Simulation summary

| crystal | space group | case | functional | remark | formation energy [eV] |
|---|---|---|---|---|---|
| wurtzite CdTe | P63mc | neutral H interstitial, 36-atom cell, Te-rich | PBE+D3(BJ) | doubtful: it includes the strain energy of another functional's geometry | 1.84 |
| Hf₂Zr₂CN₂ | R3m | neutral hafnium vacancy (V_Hf) (6-fold site), 28-atom cell, chemical potentials of the pure elements | rSCAN | doubtful: it includes the strain energy of another functional's geometry | 5.44 |
| spinel MnIn₂O₄ | - | neutral manganese-on-indium antisite (Mn_In), 28-atom cell, chemical potentials of the pure elements | DFT (PBEsol) | doubtful | 0.30 |
| In2NAs | R3m | neutral As vacancy, 28-atom cell, from the pure elements | DFT (PBE) | - | -0.04 |
| Al4PSbAs2 | I-4 | neutral As vacancy (site 1 of 2), 32-atom cell, from the pure elements | r2SCAN meta-GGA | - | 4.32 |
| GeC | Imm2 | neutral germanium vacancy (V_Ge) (site 2 of 3), Ge-rich limit, 30-atom supercell | DFT (PBE) | - | 0.64 |
| InAl3O6 | Cm | neutral O vacancy (next to 3 Al), 30-atom cell, from the pure elements | RPBE | doubtful: it includes the strain energy of another functional's geometry | 6.18 |
| Zr3Hg | Pm-3n | neutral N interstitial, 32-atom cell, Hg-rich | DFT (PBE) | doubtful: it includes the strain energy of another functional's geometry | -1.67 |
| ordered Ge₀.₇₅Si₀.₂₅ | Cm | neutral silicon vacancy (V_Si) (site 3 of 3), Si-rich limit, 36-atom supercell | MACE-MPA-0 (machine-learned potential) | - | 2.11 |
| ordered Sn₀.₅Ge₀.₅O₂ | Pmn2₁ | neutral oxygen vacancy (V_O) (next to 3 Sn), 24-atom cell, chemical potentials of the pure elements | DFT (PBEsol) | - | 3.94 |
| InAlO₃ | P6₃/mmc | neutral interstitial fluorine atom (Fᵢ), 30-atom cell, chemical potentials of the pure elements | DFT-LDA | doubtful: it includes the strain energy of another functional's geometry | -1.21 |
| Ge₆Si₅C | P3m1 | neutral germanium-on-silicon antisite (Ge_Si) (site 5 of 5), 36-atom cell, chemical potentials of the pure elements | PET-OMAD-S (machine-learned potential) | - | 0.04 |
| TiNiSi₄ | R3̄m | neutral silicon-on-titanium antisite (Si_Ti), 24-atom cell, chemical potentials of the pure elements | LAK | doubtful: it includes the strain energy of another functional's geometry | 3.97 |
| ordered Sn₀.₀₆₂₅Ge₀.₀₆₂₅Si₀.₈₇₅ | P4̄2m | neutral tin interstitial (Snᵢ), 32-atom cell, chemical potentials of the pure elements | RPBE | doubtful: it includes the strain energy of another functional's geometry | 4.43 |
| Cd2Zn2S3Se | P3m1 | neutral Se vacancy (next to 4 Cd), 48-atom cell, from the pure elements | r2SCAN+D4 | - | 2.13 |
| TaMoS2Se2 | P3m1 | neutral Se vacancy (next to 3 Ta), 24-atom cell, from the pure elements | SevenNet-l3i5 (machine-learned potential) | doubtful: it includes the strain energy of another functional's geometry | 1.76 |